Simulation summary

crystal, space group, functional, volume [Å³/atom]
W₂TaTi, F4̄3m, r2SCAN, 16.4